First-principles data

Calculations on interstitial Rh in amorphous Al₂O₃ (charge state +1, averaged over the lowest-energy site in each cell) with r2SCAN (remark: a learned potential made the glass) yield a Bader charge of Rh of 0.40 e and a net spin moment of 0.5 μB.

With optB88-vdW//r2SCAN+rVV10, we obtain for HfCl4 adsorbed on adsorbate-free (111) surface of CoSi₂ whose outermost trilayer is Si-Co-Si (A = 1.10 nm² per cell) (remark: not checked against measurements) a molecular adsorption energy (negative if bound) of -0.77 eV.